InHf3F15 (space group #167) was studied in r2SCAN, where its wavenumber of the most intense infrared band equals 214 cm⁻¹, its integrated molar absorption coefficient of the strongest IR band equals 1583 km/mol, its summed IR intensity ΣI_IR equals 6832 km/mol and its wavenumber of the highest-lying longitudinal polar phonon equals 615 cm⁻¹.
BaSn2O3 (space group C2/c) was studied in r2SCAN, where its wavenumber of the most intense infrared band equals 415 cm⁻¹, its integrated molar absorption coefficient of the strongest IR band equals 1319 km/mol, its summed IR intensity ΣI_IR equals 4466 km/mol and its wavenumber of the highest-lying longitudinal polar phonon equals 673 cm⁻¹.
uranyl iodate (space group #14) was studied in r2SCAN, where its wavenumber of the most intense infrared band equals 654 cm⁻¹, its integrated molar absorption coefficient of the strongest IR band equals 1606 km/mol, its summed IR intensity ΣI_IR equals 9857 km/mol and its wavenumber of the highest-lying longitudinal polar phonon equals 962 cm⁻¹.
Within r2SCAN, SrLaTa2O3N3 (space group #1) is found to have a wavenumber of the most intense infrared band of 636 cm⁻¹, an integrated molar absorption coefficient of the strongest IR band of 2775 km/mol, a summed IR intensity ΣI_IR of 22250 km/mol and a wavenumber of the highest-lying longitudinal polar phonon of 964 cm⁻¹.
double perovskite Sr2TbRuO6 was studied in r²SCAN and HSE06, where its wavenumber of the most intense infrared band equals 515 cm⁻¹, its integrated molar absorption coefficient of the strongest IR band equals 2136 km/mol, its summed IR intensity ΣI_IR equals 12530 km/mol and its wavenumber of the highest-lying longitudinal polar phonon equals 727 cm⁻¹.
Within r²SCAN and PBEsol+U, barium ruthenate (space group #156) is found to have a wavenumber of the most intense infrared band of 366 cm⁻¹, an integrated molar absorption coefficient of the strongest IR band of 4242 km/mol, a summed IR intensity ΣI_IR of 5649 km/mol and a wavenumber of the highest-lying longitudinal polar phonon of 669 cm⁻¹.
Within r2SCAN, magnesium aluminate (space group #156) is found to have a wavenumber of the most intense infrared band of 486 cm⁻¹, an integrated molar absorption coefficient of the strongest IR band of 1125 km/mol, a summed IR intensity ΣI_IR of 4916 km/mol and a wavenumber of the highest-lying longitudinal polar phonon of 859 cm⁻¹.
YInSeS (space group #187) was studied in r²SCAN+rVV10 and r²SCAN, where its wavenumber of the most intense infrared band equals 199 cm⁻¹, its integrated molar absorption coefficient of the strongest IR band equals 864 km/mol, its summed IR intensity ΣI_IR equals 1917 km/mol and its wavenumber of the highest-lying longitudinal polar phonon equals 289 cm⁻¹.
Within r²SCAN+U and HSE06, Co3O2(BO3) (space group #55) is found to have a wavenumber of the most intense infrared band of 1218 cm⁻¹, an integrated molar absorption coefficient of the strongest IR band of 1702 km/mol, a summed IR intensity ΣI_IR of 6364 km/mol and a wavenumber of the highest-lying longitudinal polar phonon of 1364 cm⁻¹.
Ni(NO3)2·2H2O (space group #14) was studied in r²SCAN+U+rVV10 and HSE06, where its wavenumber of the most intense infrared band equals 1280 cm⁻¹, its integrated molar absorption coefficient of the strongest IR band equals 2072 km/mol, its summed IR intensity ΣI_IR equals 9247 km/mol and its wavenumber of the highest-lying longitudinal polar phonon equals 3681 cm⁻¹.
Ba2Ca2Bi2S (space group #139) was studied in r²SCAN+rVV10 and r²SCAN, where its wavenumber of the most intense infrared band equals 378 cm⁻¹, its integrated molar absorption coefficient of the strongest IR band equals 778 km/mol, its summed IR intensity ΣI_IR equals 2324 km/mol and its wavenumber of the highest-lying longitudinal polar phonon equals 389 cm⁻¹.
WMoSe3S (space group #187) was studied in r²SCAN+rVV10 and r²SCAN, where its wavenumber of the most intense infrared band equals 290 cm⁻¹, its integrated molar absorption coefficient of the strongest IR band equals 90.1 km/mol, its summed IR intensity ΣI_IR equals 118 km/mol and its wavenumber of the highest-lying longitudinal polar phonon equals 423 cm⁻¹.
Ca3Si8P14 (space group #14) was studied in r2SCAN, where its wavenumber of the most intense infrared band equals 488 cm⁻¹, its integrated molar absorption coefficient of the strongest IR band equals 821 km/mol, its summed IR intensity ΣI_IR equals 8435 km/mol and its wavenumber of the highest-lying longitudinal polar phonon equals 525 cm⁻¹.
BaAu2F12 (space group P-4m2) was studied in r²SCAN+rVV10 and r²SCAN, where its wavenumber of the most intense infrared band equals 630 cm⁻¹, its integrated molar absorption coefficient of the strongest IR band equals 630 km/mol, its summed IR intensity ΣI_IR equals 1621 km/mol and its wavenumber of the highest-lying longitudinal polar phonon equals 672 cm⁻¹.
Sr2V3O9 (space group #9) was studied in r²SCAN+U and HSE06, where its wavenumber of the most intense infrared band equals 771 cm⁻¹, its integrated molar absorption coefficient of the strongest IR band equals 2452 km/mol, its summed IR intensity ΣI_IR equals 13047 km/mol and its wavenumber of the highest-lying longitudinal polar phonon equals 978 cm⁻¹.
KPrPdO3 (space group #12) was studied in r2SCAN, where its wavenumber of the most intense infrared band equals 631 cm⁻¹, its integrated molar absorption coefficient of the strongest IR band equals 1120 km/mol, its summed IR intensity ΣI_IR equals 3858 km/mol and its wavenumber of the highest-lying longitudinal polar phonon equals 711 cm⁻¹.
CuBeGaSe3 (space group #8) was studied in r2SCAN, where its wavenumber of the most intense infrared band equals 410 cm⁻¹, its integrated molar absorption coefficient of the strongest IR band equals 422 km/mol, its summed IR intensity ΣI_IR equals 1693 km/mol and its wavenumber of the highest-lying longitudinal polar phonon equals 532 cm⁻¹.
Within PBEsol+U, Cs2EuNb6Br18 (space group #148) is found to have a wavenumber of the most intense infrared band of 211 cm⁻¹, an integrated molar absorption coefficient of the strongest IR band of 531 km/mol, a summed IR intensity ΣI_IR of 1837 km/mol and a wavenumber of the highest-lying longitudinal polar phonon of 267 cm⁻¹.
Within r2SCAN, GaAl3N4 (space group P-43m) is found to have a wavenumber of the most intense infrared band of 671 cm⁻¹, an integrated molar absorption coefficient of the strongest IR band of 4079 km/mol, a summed IR intensity ΣI_IR of 7912 km/mol and a wavenumber of the highest-lying longitudinal polar phonon of 874 cm⁻¹.
Within r2SCAN, olivine magnesium orthogermanate is found to have a wavenumber of the most intense infrared band of 355 cm⁻¹, an integrated molar absorption coefficient of the strongest IR band of 509 km/mol, a summed IR intensity ΣI_IR of 3773 km/mol and a wavenumber of the highest-lying longitudinal polar phonon of 869 cm⁻¹.
Within r2SCAN, Cu2Al2TeSe3 (space group C2) is found to have a wavenumber of the most intense infrared band of 314 cm⁻¹, an integrated molar absorption coefficient of the strongest IR band of 460 km/mol, a summed IR intensity ΣI_IR of 1892 km/mol and a wavenumber of the highest-lying longitudinal polar phonon of 374 cm⁻¹.
Cu4TiS4 (space group #121) was studied in r2SCAN, where its wavenumber of the most intense infrared band equals 440 cm⁻¹, its integrated molar absorption coefficient of the strongest IR band equals 738 km/mol, its summed IR intensity ΣI_IR equals 1206 km/mol and its wavenumber of the highest-lying longitudinal polar phonon equals 455 cm⁻¹.
Within r²SCAN+rVV10 and r²SCAN, BaCa2As2 (space group #164) is found to have a wavenumber of the most intense infrared band of 199 cm⁻¹, an integrated molar absorption coefficient of the strongest IR band of 731 km/mol, a summed IR intensity ΣI_IR of 1343 km/mol and a wavenumber of the highest-lying longitudinal polar phonon of 242 cm⁻¹.
Within r2SCAN, Zn2SnSiN4 (space group #31) is found to have a wavenumber of the most intense infrared band of 766 cm⁻¹, an integrated molar absorption coefficient of the strongest IR band of 1318 km/mol, a summed IR intensity ΣI_IR of 7536 km/mol and a wavenumber of the highest-lying longitudinal polar phonon of 893 cm⁻¹.